Calculated properties

Task: estimate the RPBE//rev-vdW-DF2 result for the reaction Ru(EtCp)(dmpd)* → Ru(EtCp)* + dmpd* on Ru(10-11) (dmpd: 2,4-dimethylpentadienyl) (remark: the path may rise further; only an estimate, as no saddle converged).
Answer: energy of the transition state relative to the gas-phase reactant 1.29 eV